With WC, we obtain for the (001) surface of HfGeO4 [P2/c] (7.4 Å film) (remark: doubtful: it includes the strain energy of another functional's geometry) an E_surf of 1.26 J m-2.
With DFT-r2SCAN, we obtain for a neutral missing Ti atom in YTiGe [P4/nmm] (relative to the pure elements, supercell of 24 atoms) a formation energy of 2.33 eV.
With rev-vdW-DF2, we obtain for FeBi2Se4 [R-3m] a density of states within about 0.2 eV of the Fermi energy of 0.547 states/eV per atom, a spin polarization ratio near the Fermi energy of -92.98 % and a maximum atom-resolved spin moment of 3.274 μ_B.
With MACE-MPA-0 (machine-learned potential), we obtain for a neutral missing Pd atom (next to 4 Se and 2 Te) in ordered PdTe0.5Se1.5 [Pc] (relative to the pure elements, supercell of 24 atoms) (remark: doubtful: it includes the strain energy of another functional's geometry) a formation energy of 0.73 eV.
As measured, LiBiO3 (Pccn) has an optical gap of 1.7 eV (diffuse reflectance). Calculations on LiBiO3 (lithium bismuthate) [R-3c] with HSE06@PBE yield a computed band gap of 1.69 eV.
Calculations on a neutral Mo-on-W antisite in a sheet of WMoTe4 (under +0.8% of biaxial strain in its plane, 36-atom cell) with DFT (LDA) yield an ionization potential (IP) of 5.17 eV.
With DFT-r2SCAN, we obtain for the neutral C self-interstitial in SnSi5C6 [C2] (relative to the pure elements, supercell of 36 atoms) a formation energy of 5.70 eV.
With r²SCAN+rVV10, we obtain for a neutral missing Fe atom in CdI2-type iron(II) iodide (simulation box of 24 atoms) a density of states within about 0.4 eV of the Fermi energy of 0.670 states/eV per atom, a spin polarization ratio near the Fermi energy of -21.79 %, a net spin magnetic moment per cell of 2.554 μ_B and a maximum atom-resolved spin moment of 3.678 μ_B.
With DFT-PBEsol, we obtain for a free-standing 2D crystal of W3SeS5 (remark: doubtful: the cell and its end members may not have kept one structure) an alloy formation energy referenced to the corresponding WSe2 and WS2 sheets of 0.009 meV per atom.
Calculations on a neutral Cd-on-Hg antisite in Cd2HgSe3 [P3m1] (24-atom cell) with DFT-HSE06 yield a computed largest gap near E_F of 1.030 eV and a computed ε(lowest unoccupied) − ε(highest occupied) of 1.030 eV.
With PET-MAD-S 1.6 (machine-learned potential), we obtain for the (10-10) surface of Ba4HgCdSn2 [R-3m] (d_slab = 5.2 Å) an E_surf of 0.51 J m-2.
With DFT-PBEsol, we obtain for WVO4 [P21] a heat of formation of -2.26 eV/atom.
With DFT-PBE, we obtain for TaNb2N3 [P-6m2] a lattice constant a of 2.957 Å and a cell parameter along the c axis of 8.667 Å.
Calculations on MoW2VS8 [Pmm2] with GFN1-xTB (tight binding) (remark: doubtful: it relaxed to a cell whose proportions differ from the given one's by over 8%) yield a cell volume per atom of 16.7 Å³/atom.
Calculations on KRbAu2 [Fm-3m] with DFT-r2SCAN yield a lattice constant a of 8.041 Å.
With DFT-PBE, we obtain for the (100) surface of BaNi2P2 [I4/mmm] (5.9 Å film) an E_surf of 0.86 J m-2.
Calculations on a free-standing 2D crystal of Td-tungsten diselenide (thickness 1 layer) with optB86b-vdW (remark: doubtful: it includes the strain energy of another functional's geometry) yield a heat of formation of -0.38 eV/atom.
Calculations on I substituting for Te (site 2 of 3) in Sc2TeSe [P3m1] (1 in 9) with DFT-r2SCAN yield a density of states within about 0.4 eV of the Fermi energy of 0.561 states/eV per atom.
With PET-OMat-S (machine-learned potential), we obtain for the (11-20) surface of Ga2AlAs3 [P3m1] (d_slab = 10.0 Å) an E_surf of 0.60 J m-2.
With r²SCAN+D4, we obtain for Al2TeSe [P-6m2] an electron effective mass m* of 0.48 m_e.
With SCAN, we obtain for AlB5O [C2/m] (remark: doubtful: it includes the strain energy of another functional's geometry) a formation energy referenced to the R-3m phases of B6O and Al6O of 156.6 meV per atom.
Calculations on Sb at the Si position in low cristobalite (silica) (12.5% Sb substitution) with DFT-PBE yield a lattice constant a of 5.114 Å, a cell parameter along the c axis of 7.438 Å, a mean distance between the dopant and its 4 nearest neighbours of 1.998 Å and a ΔV_atom/V_atom of 5.827 %.
With PBEsol+D3, we obtain for Se8S [P1] a computed band gap of 0.50 eV.
With DFT-PBE, we obtain for ordered In0.6Ga0.4P [I-4m2] a bulk modulus of 65 GPa.